DFT results

Ag2Au3In5 in No. 6 was studied in PBEsol (remark: doubtful: the cell and its end members may not have kept one structure), where its mixing enthalpy with respect to Pm AgIn and Pm AuIn equals -20.77 meV atom⁻¹.